Simulation summary

Calculations on the aqueous reaction Si(NH2)3(OSi(OH)3) + H3PO4 → Si(OH)(NH2)3 + Si(OH)3(OP(O)(OH)2) (in pure water, 1 M undissociated molecules, continuum solvation only) with r2SCAN-D4/SMD//B3LYP-D4 (remark: checked against only a few measurements) yield a ΔG_rxn at 25 °C of 16.0 kJ/mol.

Calculations on the reaction of Si(CH3)2(NH2)(NHSiH3) with H2O2 in water to give Si(CH3)2(NH2)(OOH) and SiH3(NH2) (in pure water, 1 M undissociated molecules, continuum solvation only) with ωB97M-V/C-PCM//B3LYP-D4 (remark: checked against only a few measurements) yield a ΔG_rxn at 25 °C of -33.0 kJ/mol.

Calculations on the aqueous reaction H4F2N2Si2 (SMILES F[Si]1(F)N[SiH2]N1) + H2O → SiF2(OH)(NHSiH2NH2) (undissociated molecules at 1 mol/L in pure water, no explicit solvent) with ωB97M-V/SMD//B3LYP-D4 (remark: checked against only a few measurements) yield a ΔG_rxn at 25 °C of -97.2 kJ/mol and an electronic energy change of the reaction of -133.8 kJ/mol.

Calculations on the aqueous reaction B(NH2)2(NHB(OH)(NH2)) + H3PO4 → B(NH2)3 + P(O)(OH)2(OB(OH)(NH2)) (in pure water, 1 M undissociated molecules, continuum solvation only) with DLPNO-CCSD(T)/CBS//B3LYP-D4 plus ωB97M-V/SMD solvation (remark: checked against only a few measurements) yield a ΔG_rxn at 25 °C of -26.2 kJ/mol.

Calculations on the aqueous reaction NH2OH + H15FOSi10 (SMILES O[Si]1(F)[SiH]2[SiH2][SiH]3[SiH2][SiH]([SiH2]2)[SiH2][SiH]1[SiH2]3) → H18FNO2Si10 (SMILES NO[Si](O)(F)[SiH]1[SiH2][SiH]2[SiH2][SiH2][SiH2][SiH]([SiH2]2)[SiH2]1) (in pure water, 1 M undissociated molecules, continuum solvation only) with LC-ωPBE-D3(BJ)/SMD//B3LYP-D4 (remark: checked against only a few measurements) yield a ΔG_rxn at 25 °C of -51.7 kJ/mol.

Calculations on the aqueous conversion of SiF3(Ge(SiH3)3) + H2O2 into SiF3(OGe(SiH3)3) + H2O (in pure water, 1 M undissociated molecules, continuum solvation only) with ωB97M-V/SMD//B3LYP-D4 (remark: checked against only a few measurements) yield a ΔG_rxn at 25 °C of -441.8 kJ/mol and an electronic energy change of the reaction of -455.6 kJ/mol.

With r2SCAN-D4/SMD//B3LYP-D4, we obtain for the reaction of CH3C(O)OOH with SiF2(OH)(CH3) in water to give CH3COOH and SiF2(OH)(OCH3) (in pure water, 1 M undissociated molecules, continuum solvation only) (remark: checked against only a few measurements) a ΔG_rxn at 25 °C of -306.1 kJ/mol.

Calculations on the aqueous reaction SiF2(CH3)(OSiH3) + H3PO4 → SiF2(CH3)(OP(O)(OH)2) + SiH3(OH) (undissociated molecules at 1 mol/L in pure water, no explicit solvent) with r2SCAN-D4/SMD//B3LYP-D4 (remark: checked against only a few measurements) yield a ΔG_rxn at 25 °C of 17.8 kJ/mol.

Calculations on the reaction of Si(OH)3(Ge(SiH3)3) with H2O in water to yield Si(OH)4 and GeH(SiH3)3 (in pure water, 1 M undissociated molecules, continuum solvation only) with DLPNO-CCSD(T)/CBS//B3LYP-D4 plus ωB97M-V/SMD solvation (remark: checked against only a few measurements) yield a ΔG_rxn at 25 °C of -97.7 kJ/mol.

Calculations on the reaction of Ta(O)(OH)2(NHTa(O)(OH)2) with H2O in water to yield Ta(O)(OH)2(NH2) and Ta(O)(OH)3 (in pure water, 1 M undissociated molecules, continuum solvation only) with PBE0-D3(BJ)/SMD//B3LYP-D4 (remark: checked against only a few measurements) yield a ΔG_rxn at 25 °C of -45.0 kJ/mol.

Calculations on the reaction of Si(OH)2(CH3)(OSiH3) with H2O2 in water to give Si(OH)2(OCH3)(OSiH3) and H2O (in pure water, 1 M undissociated molecules, continuum solvation only) with r2SCAN-D4/SMD//B3LYP-D4 (remark: checked against only a few measurements) yield a ΔG_rxn at 25 °C of -323.4 kJ/mol.

Calculations on the aqueous reaction CH3COOH + SiF3(OSiH3) → SiF3(OC(O)(CH3)) + SiH3(OH) (undissociated molecules at 1 mol/L in pure water, no explicit solvent) with ωB97M-V/SMD//B3LYP-D4 (remark: checked against only a few measurements) yield a ΔG_rxn at 25 °C of 41.3 kJ/mol and an electronic energy change of the reaction of 41.4 kJ/mol.

With LC-ωPBE-D3(BJ)/SMD//B3LYP-D4, we obtain for the reaction of Al(NH2)2(NH3)(NHAl(NH2)2(NH3)) with H2O in water to yield Al(OH)(NH2)2(NH3) and Al(NH2)3(NH3) (in pure water, 1 M undissociated molecules, continuum solvation only) (remark: checked against only a few measurements) a ΔG_rxn at 25 °C of -45.2 kJ/mol.

With DLPNO-CCSD(T)/CBS//B3LYP-D4 plus ωB97M-V/SMD solvation, we obtain for the reaction of In(NH2)2(NH3)(NHIn(NH2)2(NH3)) with HF in water to yield InF(NH2)2(NH3) and In(NH2)3(NH3) (in pure water, 1 M undissociated molecules, continuum solvation only) (remark: checked against only a few measurements; the continuum hydrates HF too weakly) a ΔG_rxn at 25 °C of -69.7 kJ/mol.

With DLPNO-CCSD(T)/CBS//B3LYP-D4 plus ωB97M-V/SMD solvation, we obtain for the aqueous reaction H2O + GeF(OH)2(GeH3) → GeH4 + GeF(OH)3 (undissociated molecules at 1 mol/L in pure water, no explicit solvent) (remark: checked against only a few measurements) a ΔG_rxn at 25 °C of 1.1 kJ/mol.

Calculations on the reaction of HF with Si(OH)2(OSiH3)(CH2CH2CH2NH2) in water to give SiF(OH)2(CH2CH2CH2NH2) and SiH3(OH) (in pure water, 1 M undissociated molecules, continuum solvation only) with ωB97M-V/SMD//B3LYP-D4 (remark: checked against only a few measurements; the continuum hydrates HF too weakly) yield a ΔG_rxn at 25 °C of -34.3 kJ/mol and an electronic energy change of the reaction of -27.2 kJ/mol.

With PBE0-D3(BJ)/SMD//B3LYP-D4, we obtain for the aqueous-phase reaction HF + Si(OH)3(OC(O)(CH3)) → CH3COOH + SiF(OH)3 (in pure water, 1 M undissociated molecules, continuum solvation only) (remark: checked against only a few measurements; the continuum hydrates HF too weakly) a ΔG_rxn at 25 °C of -57.8 kJ/mol.

Calculations on the reaction of Si(OH)3(Si(GeH3)(SiH3)2) with H2O in water to yield Si(OH)4 and SiH(GeH3)(SiH3)2 (in pure water, 1 M undissociated molecules, continuum solvation only) with PBE0-D3(BJ)/SMD//B3LYP-D4 (remark: checked against only a few measurements) yield a ΔG_rxn at 25 °C of -95.5 kJ/mol.

With ωB97M-V/C-PCM//B3LYP-D4, we obtain for the aqueous-phase reaction of Sc(OH)2(NHScF(OH)(H2O))(H2O) with H2O2 to give ScF(OH)(OOH)(H2O) and Sc(OH)2(NH2)(H2O) (in pure water, 1 M undissociated molecules, continuum solvation only) (remark: checked against only a few measurements) a ΔG_rxn at 25 °C of -62.6 kJ/mol.

Calculations on the aqueous reaction S(O)2(OH)(OOH) + H14Si9 (SMILES [SiH2]1[SiH]2[SiH2][SiH]3[SiH2][SiH]1[SiH2][SiH]3[SiH2]2) → H2SO4 + H14OSi9 (SMILES O[Si]12[SiH2][SiH]3[SiH2][SiH]([SiH2][SiH]1[SiH2]3)[SiH2]2) (in pure water, 1 M undissociated molecules, continuum solvation only) with r2SCAN-D4/SMD//B3LYP-D4 (remark: checked against only a few measurements) yield a ΔG_rxn at 25 °C of -406.1 kJ/mol.

With ωB97M-V/SMD//B3LYP-D4, we obtain for the reaction of CH3C(O)OOH with SiH2F(SiH3) in water to give CH3COOH and SiHF(OH)(SiH3) (in pure water, 1 M undissociated molecules, continuum solvation only) (remark: checked against only a few measurements) a ΔG_rxn at 25 °C of -441.8 kJ/mol and an electronic energy change of the reaction of -451.2 kJ/mol.

With ωB97M-V/C-PCM//B3LYP-D4, we obtain for the aqueous reaction H2O + H16GeO2Si9 (SMILES [OH][Ge]1([OH])[SiH]2[SiH2][SiH]3[SiH2][SiH]([SiH2]2)[SiH2][SiH]1[SiH2]3) → H18GeO3Si9 (SMILES [OH][Ge]([OH])([OH])[SiH]1[SiH2][SiH]2[SiH2][SiH2][SiH2][SiH]([SiH2]2)[SiH2]1) (undissociated molecules at 1 mol/L in pure water, no explicit solvent) (remark: checked against only a few measurements) a ΔG_rxn at 25 °C of 2.7 kJ/mol.

With DLPNO-CCSD(T)/CBS//B3LYP-D4 plus ωB97M-V/SMD solvation, we obtain for the reaction of HCl with Hf(OH)3(OHfF3) in water to give HfF3Cl and Hf(OH)4 (in pure water, 1 M undissociated molecules, continuum solvation only) (remark: checked against only a few measurements) a ΔG_rxn at 25 °C of 2.7 kJ/mol.

With LC-ωPBE-D3(BJ)/SMD//B3LYP-D4, we obtain for the reaction of H2O2 with Si(OH)(GeH3)2(SiH3) in water to give H2O and Si(OH)(GeH3)(SiH3)(OGeH3) (in pure water, 1 M undissociated molecules, continuum solvation only) (remark: checked against only a few measurements) a ΔG_rxn at 25 °C of -438.1 kJ/mol.